Calculated properties

optPBE-vdW run on Y2Fe3Al [#166] finished: electronic density of states near the Fermi level (within about 0.4 eV) = 0.979 states/eV per atom, spin polarisation near the Fermi level = -23.05 %, largest local spin magnetic moment μ_spin = 1.510 Bohr magnetons
PBEsol run on Ti2In5 [P4/mbm], V substituting for In (site 2 of 2), 1 in 20 finished: electronic density of states near the Fermi level (within about 0.4 eV) = 0.735 states/eV per atom, spin polarisation near the Fermi level = -1.23 %, cell spin magnetic moment = 2.2 Bohr magnetons, largest local spin magnetic moment μ_spin = 2.130 Bohr magnetons
SG4 run on rock-salt cadmium selenide finished: electronic density of states near the Fermi level (within about 0.4 eV) = 0.325 states/eV per atom
r²SCAN run on Pd13Si2 [#2] finished: electronic density of states near the Fermi level (within about 0.4 eV) = 0.772 states/eV per atom
mBEEF run on LaPt2Zn2 [#10] finished: electronic density of states near the Fermi level (within about 0.4 eV) = 0.453 states/eV per atom
TM run on Fe6BGe2 [#189] finished: electronic density of states near the Fermi level (within about 0.4 eV) = 0.554 states/eV per atom, spin polarisation near the Fermi level = -44.01 %, largest local spin magnetic moment μ_spin = 2.295 Bohr magnetons
r²SCAN run on cubic strontium ferrate(IV), barium replacing strontium (BaSr), 1 in 7 finished: electronic density of states near the Fermi level (within about 0.4 eV) = 0.161 states/eV per atom, spin polarisation near the Fermi level = 16.33 %, cell spin magnetic moment = 27.59 Bohr magnetons, largest local spin magnetic moment μ_spin = 3.361 Bohr magnetons
PBEsol run on Sc3Pd12Sb [#123], neutral palladium monovacancy (VPd) (site 2 of 5), 32-atom cell finished: electronic density of states near the Fermi level (within about 0.4 eV) = 0.504 states/eV per atom